DFT-HSE06 run on Mo₃Ti₅N₄ (Pmm2), niobium at the molybdenum position (Nb_{Mo}) (site 1 of 3), 1 in 6 finished: electronic density of states near the Fermi level (within about 0.4 eV) = 0.430 states/eV per atom
rev-vdW-DF2 run on NiSi2 (Fm-3m), Ir substituting for Si, 1 in 16 finished: electronic density of states near the Fermi level (within about 0.4 eV) = 0.330 states/eV per atom
DFT-HSE06 run on Cu₁₁SbAs₄Se₁₆ (P1) finished: electronic density of states near the Fermi level (within about 0.4 eV) = 0.273 states/eV per atom
HSE12s run on Sc₅Ge₃ (P6₃/mcm) finished: electronic density of states near the Fermi level (within about 0.4 eV) = 0.444 states/eV per atom
r2SCAN+SOC run on Hf3Au2CuAl3 (P31m), neutral Al vacancy, 27-atom cell finished: electronic density of states near the Fermi level (within about 0.4 eV) = 0.412 states/eV per atom
DFT-r2SCAN run on PtNi₆Ge₄ (P3m1), indium at the germanium position (In_{Ge}) (site 1 of 4), 1 in 12 finished: electronic density of states near the Fermi level (within about 0.4 eV) = 0.531 states/eV per atom
optB88-vdW run on Ti3Pd5 (P4/mmm), Ir substituting for Ti (next to 9 Pd and 5 Ti), 1 in 12 finished: electronic density of states near the Fermi level (within about 0.4 eV) = 0.704 states/eV per atom
DFT-PBEsol run on Ni₆PdFe (P-6m2), manganese at the nickel position (Mn_{Ni}) (site 1 of 2), 1 in 18 finished: electronic density of states near the Fermi level (within about 0.4 eV) = 1.179 states/eV per atom, spin polarization near the Fermi level = -52.66 %, total magnetic moment per cell = 23.52 μB, largest atomic spin magnetic moment = 3.105 μB
r2SCAN+rVV10 run on Co₄Rh (P-6m2) finished: electronic density of states near the Fermi level (within about 0.4 eV) = 0.838 states/eV per atom, spin polarization near the Fermi level = -58.26 %, largest atomic spin magnetic moment = 2.098 μB
DFT-r2SCAN run on RhCuGe (P-62m) finished: electronic density of states near the Fermi level (within about 0.4 eV) = 0.249 states/eV per atom
r2SCAN+rVV10 run on NiCo₃SiGe (Pmn2₁), neutral silicon monovacancy (V_{Si}), 24-atom cell finished: electronic density of states near the Fermi level (within about 0.4 eV) = 0.651 states/eV per atom, spin polarization near the Fermi level = -41.90 %, total magnetic moment per cell = 15.41 μB, largest atomic spin magnetic moment = 1.674 μB
DFT-PBEsol run on Ni2Si (P-62m), Al substituting for Si (11-fold site), 1 in 9 finished: electronic density of states near the Fermi level (within about 0.4 eV) = 0.496 states/eV per atom